First-principles data

1. orthorhombic ZrW₂MoS₆Te₂ (Imm2, #44): PET-MAD-S 1.6 (machine-learned potential) (remark: doubtful: it includes the strain energy of another functional's geometry) energy of mixing ΔE_mix (reference states: W₃ZrS₆Te₂ and Mo₃ZrS₆Te₂, both in space group Imm2) 9.889 meV per atom